With DFT-r2SCAN, we obtain for the Si$_{As}$ defect in Zr$_3$CAs in Cmcm, orthorhombic (1 out of 6) a substitution energy of 1.07 eV. Calculations on the (100) surface of CaMnF6 in C2/m (11.7 Å film) with DFT-HSE06 yield a calculated band gap of 5.05 eV. Calculations on Cu$_2$ZnCdGa$_2$S$_6$ in P1, triclinic with r²SCAN+D4 yield an electron effective mass of 0.17 electron masses. With HISS, we obtain for the (11$\bar{2}$0) surface of Cd$_4$HgSTe$_4$ in R3m, rhombohedral (9.0 Å thick) (remark: doubtful: it includes the strain energy of another functional's geometry) a surface energy of 0.22 J/m². Calculations on a nanosheet of strontium calcium iodide (SrCaI$_4$) in P2/m, monoclinic (layer count 1) with r²SCAN+D3(BJ) yield an ionization energy of 7.12 eV. With DFT-HSE06, we obtain for FeRhNi2 in P4/mmm a density of states within about 0.4 eV of the Fermi level of 0.368 states/eV per atom, a spin polarisation near the Fermi level of -31.71 % and a largest spin moment on one atom of 3.518 μB. With DFT-r2SCAN, we obtain for the (3 1 1) surface of W in Pm$\bar{3}$n, cubic (3.6 Å thick) a density of states within about 0.2 eV of the Fermi level of 1.058 states/eV per atom. With DFT-PBEsol, we obtain for the (10$\bar{1}$1) surface of CoPt$_4$ intermetallic in R$\bar{3}$m, rhombohedral (7.1 Å thick) a magnetic moment of 0.55 μB per atom. Calculations on the (100) surface of LaZnAs2 in P4/nmm (6.1 Å film) with DFT-HSE06 yield a work function of 3.98 eV. With r²SCAN+rVV10, we obtain for the Ru$_{In}$ defect in fluorite-type AuIn$_2$ (6.25% Ru substitution) a density of states within about 0.4 eV of the Fermi level of 0.417 states/eV per atom. Calculations on the S$_{N}$ defect (site 1 of 2) in Hf$_4$SiN$_3$ in P6$_3$/mmc, hexagonal (1 out of 18) with DFT-r2SCAN (remark: doubtful: the k-mesh, or the interpolation on it, may be too coarse) yield a density of states within about 0.4 eV of the Fermi level of 0.357 states/eV per atom. Calculations on the (100) surface of Bi2Se2Te in Immm (8.5 Å film) with DFT (LDA) yield an electron affinity of 4.40 eV. With DFT-r2SCAN, we obtain for the (1 1 0) surface of FeGeO$_3$ clinopyroxene in C2/c, monoclinic (13.0 Å thick) (remark: doubtful) a surface energy of 0.81 J/m². With HSEsol+SOC, we obtain for the (0 1 0) surface of LaBiO$_2$Se in P2$_1$/m, monoclinic (6.1 Å thick) an electron affinity of 2.26 eV. With HSE12s+SOC, we obtain for the (0 1 0) surface of LaNi$_2$Al$_5$ intermetallic in Immm, orthorhombic (14.0 Å thick) a density of states within about 0.2 eV of the Fermi level of 0.356 states/eV per atom. With DFT-r2SCAN, we obtain for the (001) surface of Fr5HF4 in I4/m (12.3 Å film) an ionization energy of 3.33 eV. With HSE12s, we obtain for the (0 0 1) surface of barium tantalum nitride (Ba$_2$TaN$_3$) in C2/c, monoclinic (13.2 Å thick) (remark: doubtful: it includes the strain energy of another functional's geometry) a surface energy of 0.71 J/m². With r²SCAN+SOC, we obtain for the (1 1 0) surface of hafnium aluminum carbide (HfAlC$_2$) in P4/mmm, tetragonal (11.3 Å thick) a work function of 4.30 eV. Calculations on the (1 1 0) surface of indium tin selenide (InSn$_3$Se$_4$) in P4/mmm, tetragonal (11.8 Å thick) with HSE03 yield a calculated band gap of 0.00 eV. Calculations on BaSr$_2$Au$_6$ intermetallic in P6/mmm, hexagonal with DFT-r2SCAN (remark: doubtful) yield a density of states within about 0.2 eV of the Fermi level of 0.230 states/eV per atom. Calculations on the H$_{i}^{×}$ defect in Zr$_4$C$_2$NO in R$\bar{3}$m, rhombohedral (32-atom supercell) with OFR2 yield a density of states within about 0.4 eV of the Fermi level of 0.303 states/eV per atom. Calculations on the Ca$_{Sr}$ defect in NaCl-type SrO (1 out of 16) with DFT-PBEsol yield a substitution energy of -0.26 eV. With DFT-r2SCAN, we obtain for the (1 1 0) surface of ScV$_2$ intermetallic in I4/mmm, tetragonal (4.5 Å thick) a calculated band gap of 0.00 eV. With DFT-PBEsol, we obtain for the V$_{Ga}^{×}$ defect (13-fold site) in IrGa$_2$ intermetallic in P$\bar{6}$2m, hexagonal (27-atom supercell) a density of states within about 0.4 eV of the Fermi level of 0.336 states/eV per atom. Calculations on the (11$\bar{2}$0) surface of K$_6$O$_2$Se in P$\bar{3}$1m, trigonal (3.4 Å thick) with HISS+SOC yield a calculated smallest direct gap of 1.830 eV. Calculations on a sheet of Hf3Zr2S8Te2 in Cm (1 layer) with r²SCAN+D3(BJ) yield an electron affinity of 5.03 eV. Calculations on terbium thallium selenide (TbTlSe$_2$) in R$\bar{3}$m, rhombohedral with PBEsol+U yield a density of states within about 0.2 eV of the Fermi level of 1.159 states/eV per atom, a mean Fermi velocity of 0.801 10⁵ m/s, a spin polarisation near the Fermi level of -95.82 % and a largest spin moment on one atom of 5.796 μB. Calculations on the (1 1 0) surface of vanadium nitride (VN) in I4$_1$md, tetragonal (5.6 Å thick) with DFT-HSE06 yield an ionization energy of 3.50 eV. Calculations on Zr$_3$Mn$_2$Zn intermetallic in P4/mmm, tetragonal with SevenNet-l3i5 (machine-learned potential) (remark: without LO-TO splitting) yield a highest zone-center phonon of 233 cm⁻¹. With r²SCAN+D4, we obtain for the Cd$_{Ga}$ defect (site 2 of 2) in In$_3$Ga$_2$AsSb$_4$ in C2, monoclinic (1 out of 6) (remark: doubtful: it includes the strain energy of another functional's geometry) a substitution energy of 0.59 eV. With DFT-HSE06, we obtain for the Mo$_{Nb}$ defect in niobium vanadium fluoride (NbVF$_6$) in Fm$\bar{3}$m, cubic (1 out of 4) (remark: not the ground state) a net spin moment of the cell of 11 μB and a largest spin moment on one atom of 2.624 μB. Calculations on strontium zinc fluoride (SrZn$_2$F$_6$) in C2/m, monoclinic with DFT (LDA) yield a volume of 13.8 Å³ per atom.